Calculated properties

crystal	space group	case	method	remark	IP [eV]
CaSc2O4(100) surface	Cmce	-	r²SCAN	-	6.04
MgTiN2(10-1) surface	P2/c	-	r²SCAN	-	4.42
Li3TbTe3	R-3	(0001) surface	r²SCAN	4f levels left out	4.83
Ba2GeTe4(10-1) surface	P2_1/m	-	r²SCAN	-	4.05
Hg3BeSe4(100) surface	P-43m	-	r2SCAN+rVV10	-	5.50
BaMg5Sb4(0001) surface	P-3m1	-	r2SCAN+rVV10	-	4.26
TlBiSe2(0001) surface	R-3m	-	r2SCAN+rVV10	-	4.32
KSb2Se4	P-1	(10-1) surface	r2SCAN+rVV10	-	4.35
RbNbS3(110) surface	Cmc2_1	-	r²SCAN	-	5.48
CaFe2O4-type CaCo2O4(100) surface	-	no spin	r²SCAN	-	1.78
Na2Se2O7	P-1	(100) surface	r²SCAN	-	7.98
Ag2HgSiS4(110) surface	Pmn2_1	-	r2SCAN+rVV10	-	5.70
beta-NaFeO2-type MgSnN2(120) surface	-	-	r2SCAN+rVV10	-	4.72
ScGaS3(010) surface	Cmc2_1	-	r2SCAN+rVV10	-	6.70
TlIn2GaSe4(011) surface	I222	-	r2SCAN+rVV10	-	4.55
BaSn2S3	P21/m	(10-1) surface	r2SCAN+rVV10	-	3.90